{"formula": "SrCo2(PO4)2", "sg": "P-3", "case": "gap: own, wavelength: 589, thickness: 500", "xc": "r2SCAN+U with independent particles and r2SCAN+U's gap, at 589 nm", "refractive index at 589 nm (for photon energies below the direct gap)": 1.682, "double refraction at 589 nm (if that is longer than the direct-gap wavelength)": 0.012}
{"formula": "Ca2 O9 Pb1 Si3", "sg": "No. 2", "case": "temperature: 300, mass of: Pb, mass: 137.3", "xc": "Boltzmann equation in r2SCAN, with Pb's mass set to 137.3", "wave-like tunneling fraction of the lattice thermal conductivity at 300 K from the Boltzmann transport equation in r2SCAN with the mass of one element altered [%]": 20.53, "4-phonon to total scattering rate ratio τ_4ph⁻¹/τ_tot⁻¹ for heat-carrying modes with one element's mass rescaled (phonon BTE, r2SCAN, 300 K) [%]": 8.2, "mean free path above which phonons carry half of the heat at 300 K (Boltzmann transport equation, r²SCAN, altered mass for one element) [nm]": 25.3, "lattice thermal conductivity along the a axis at 300 K from the Boltzmann transport equation in r2SCAN with the atomic mass of one element changed [W/(m K)]": 2.07, "b-direction κ_ph at 300 K from the Peierls–Boltzmann equation at the r²SCAN level, with one element assigned a different atomic mass [W/(m K)]": 2.06, "phonon thermal conductivity in the c direction at 300 K from the BTE with r2SCAN force constants and one element assigned a different mass [W/(m K)]": 1.68}
{"formula": "BaZnTe2O7", "sg": "Ama2", "xc": "r2SCAN", "E_f [eV per atom]": -1.70}
{"formula": "YNiSi2", "sg": "Cmcm", "case": "(131) surface, no spin", "xc": "r2SCAN", "surface energy σ [J/m²]": 1.43}